DFT results

Crystal & Space group & Case & Functional & Result \\
\hline
Li$_2$Si$_2$O$_5$ (lithium disilicate) & Ccc2, No. 37 & (010) surface plane & r²SCAN+rVV10 & E$_{vac}$ − E$_{VBM}$ 6.61 eV \\
(001) GePRu$_2$Th surface & I4mm, No. 107 & - & RPBE & E$_{ads}$(N) from RPBE -0.84 eV \\
Li3Ba4RhP2 & R3m & - & r2SCAN & E$_{form}$ -0.69 eV/atom \\
(100) Al$_4$Ba surface & I4/mmm, No. 139 & - & r2SCAN & work function Φ 3.42 eV \\